Simulation summary

GGA-PBE gives SnBi2Te4 (#119) (uniaxially strained by +0.5% along [001]) a strain energy per atom of 0.195 meV/atom and a uniaxial stress (+ tensile, − compressive) of 0.391 GPa.

GGA-PBE gives Cu2SnP2Cl2 (#42) (lattice parameters set to Cu2GeP2Cl2 values) an average nearest-neighbour interatomic distance of 2.315 Å and a mean bond length between the Sn site and its 4 nearest neighbours of 2.697 Å.

GGA-PBEsol predicts that Ta4CrC5 (#166) has an atomic volume of 10.5 Å³/atom.

MACE-MPA-0 (machine-learned potential) predicts that Ru5Pt3 (#187) (+2% (0001) biaxial strain, out-of-plane dimension fixed) has a strain energy per atom of 25.29 meV/atom and an average in-plane stress (tensile positive) of 13.11 GPa.